Computed values

Crystal	Symmetry	System	Functional	Remark	Result
Sn5Te7	C2/m	119Sn Mössbauer spectrum	r²SCAN+rVV10	-	mean isomer shift δ with respect to CaSnO3 or SnO2 2.75 mm/s
ordered BaSe0.75S0.25	#166	-	r²SCAN	-	E_g (r2SCAN, no SOC) 2.37 eV
Ti2V2Rh	#139	-	r²SCAN	-	σ_abs/V for a small spherical nanoparticle in water at λ = 400–700 nm 12 μm²/μm³; σ_abs/V for a small spherical nanoparticle in water at λ = 700–1350 nm 3.8 μm²/μm³
CaRuIr2Ga4	#166	-	r²SCAN	-	V/N 16.7 Å3/atom
LaY2Ru2	#127	-	r²SCAN	-	reflectance trough wavelength 440 nm; reflectance R(λ_dip) 56 %
Hf3Pd4In	#123	-	r²SCAN	metallic, and in good metals electrons carry most of the heat	B/G 4.93; longitudinal sound velocity v_L 3.92 km/s; shear wave velocity 1.57 km/s; Debye velocity 1.77 km/s; T_D 201 K; minimum lattice thermal conductivity 0.57 W/mK
PbZnBP2O9	#2	-	r²SCAN	-	B/G 2.15; longitudinal sound velocity v_L 4.42 km/s; shear wave velocity 2.37 km/s; Debye velocity 2.65 km/s; T_D 343 K; minimum lattice thermal conductivity 0.97 W/mK
PbGe(PO4)2	#15	-	r²SCAN	-	dE_g/dP 79.7 meV/GPa; calculated derivative of the band gap with respect to ln V -5.54 eV; calculated a_V (lowest direct gap) -5.54 eV; bulk modulus 69.5 GPa
Nd3NS3	#62	-	r²SCAN	-	energy spacing of the two uppermost valence bands 0.00 eV
Rb2NpO2Br4	#12	-	r²SCAN+U	-	mean Bader effective charge Q_B of Rb 0.87 e; mean Bader effective charge Q_B of Np 2.62 e; mean Bader effective charge Q_B of O -0.86 e; mean Bader effective charge Q_B of Br -0.66 e
YNi2In2	#129	-	r²SCAN	-	bare Drude plasma energy 4.78 eV; lowest principal unscreened plasma frequency 3.81 eV; position of the lowest plasmon resonance 12.20 eV; −ε′/ε″ (633 nm) 0.60; solar absorptivity of the opaque material 38 %; visible light transmission (VLT) through a 10 nm film 40 %
AgOF	#2	-	HSE06	-	magnitude of the largest O magnetic moment within atomic spheres 0.54 μ_B